When a free-standing 2D crystal of H3OBr (R3m) (1 layer) is calculated with DFT (LDA) (remark: doubtful), the valence band maximum below the vacuum level is 7.86 eV. We ran N12-SX on the MgCd4S5 (100) surface (I-4m2) (6.2 Å film) and found that its valence band maximum below the vacuum level is 6.30 eV. When the HNiOCl (010) surface (R3m) (8.1 Å film) is calculated with DFT-HSE06, the valence band maximum below the vacuum level is 7.50 eV. We ran HISS on the (11-20) surface of SrHfP2 (R3m) (5.7 Å film) and found that its valence band maximum below the vacuum level is 3.97 eV. When the Ca3STe2 (10-10) surface (P6_3/mmc) (7.3 Å film) is calculated with DFT-r2SCAN (remark: doubtful: the cells may differ in a second way, such as a distortion that only some of them made, so their differences needn't come from the stated change), the valence band maximum below the vacuum level is 4.09 eV. When the SnBiSe3 (010) surface (P2_1/m) (8.1 Å film) is calculated with TM, the valence band maximum below the vacuum level is 5.00 eV. When the silver zinc phosphate (100) surface (I-4) (5.1 Å film) is calculated with DFT-PBEsol, the valence band maximum below the vacuum level is 6.80 eV. When the BaIn2Te4 (100) surface (I422) (4.2 Å film) is calculated with DFT-HSE06, the valence band maximum below the vacuum level is 5.90 eV. We ran PBEsol+D3 on a free-standing 2D crystal of Bi2Sb2Se3Te3 and found that its valence band maximum below the vacuum level is 5.45 eV. We ran DFT-HSE06 on the Hg2Zn2S3Se (010) surface (Cm) (8.0 Å film) and found that its valence band maximum below the vacuum level is 6.44 eV. When the LaYCu2O4 (11-20) surface (P-3m1) (5.5 Å film) is calculated with DFT-r2SCAN, the valence band maximum below the vacuum level is 3.52 eV. When the Pb4SnSTe4 (010) surface (Cm) (9.1 Å film) is calculated with vdW-DF3-opt2, the valence band maximum below the vacuum level is 4.89 eV. When the RbK2I3 (10-10) surface (P-3m1) (13.1 Å film) is calculated with DFT-PBEsol, the valence band maximum below the vacuum level is 4.70 eV. We ran N12-SX on the InAl3P3As (010) surface (Cm) (6.0 Å film) and found that its valence band maximum below the vacuum level is 5.81 eV. We ran BEEF-vdW on a sheet of ZrSn2Se6 (R-3) (3 layers) and found that its valence band maximum below the vacuum level is 6.35 eV. We ran optB88-vdW on a film, in (100) orientation, of Rb2NbO3F (about 10 Å thick) and found that its valence band maximum below the vacuum level is 3.99 eV. When the CsTiSeS2 (100) surface (P-1) (21.5 Å film) is calculated with HSEsol+SOC, the valence band maximum below the vacuum level is 5.54 eV. When the ScTlGeBr6 (11-20) surface (P312) (3.5 Å film) is calculated with DFT-r2SCAN, the valence band maximum below the vacuum level is 6.79 eV. When a sheet of BiSbSeTe2 is calculated with DFT-HSE06 (remark: doubtful), the valence band maximum below the vacuum level is 5.60 eV. We ran TM on the (11-20) surface of Cs2PtF6 (P-3m1) (12.4 Å film) and found that its valence band maximum below the vacuum level is 5.93 eV. When a sheet of PdGeSe4 is calculated with DFT (LDA), the valence band maximum below the vacuum level is 5.75 eV. We ran DFT-PBEsol on the cubic barium calcium tungsten oxide (110) surface (5.9 Å film) and found that its valence band maximum below the vacuum level is 4.96 eV. When a free-standing 2D crystal of WMo4S4Se6 is calculated with DFT-HSE06 (remark: doubtful), the valence band maximum below the vacuum level is 6.02 eV. We ran DFT-HSE06 on the Cs2PbF6 (11-20) surface (P-3m1) (12.8 Å film) and found that its valence band maximum below the vacuum level is 9.40 eV. We ran DFT-PBEsol on the MgAg2TiSe4 (100) surface (I-4) (14.8 Å film) and found that its valence band maximum below the vacuum level is 6.00 eV. We ran DFT-r2SCAN on the (010) surface of GeS2 (Fdd2) (20.7 Å film) and found that its valence band maximum below the vacuum level is 6.50 eV. We ran rVV10 on a free-standing 2D crystal of CdI2-type calcium diiodide (4 layers) and found that its valence band maximum below the vacuum level is 6.53 eV. When the CsRb4F5 (100) surface (C2/m) (5.8 Å film) is calculated with DFT-PBEsol, the valence band maximum below the vacuum level is 4.92 eV. When the (11-20) surface of YH2Cl (P6/mmm) (7.6 Å film) is calculated with DFT-HSE06, the valence band maximum below the vacuum level is 5.86 eV. We ran DFT-HSE06 on neutral Mn_Ca in a sheet of Ca2MnBr6 (27-atom cell) and found that its valence band maximum below the vacuum level is 7.65 eV. When neutral Te_Sn in a sheet of Sn2TeSe6 (27-atom cell) is calculated with DFT (LDA), the valence band maximum below the vacuum level is 5.82 eV. When the InGaAlP3 (010) surface (Cc) (11.9 Å film) is calculated with DFT-r2SCAN, the valence band maximum below the vacuum level is 5.55 eV.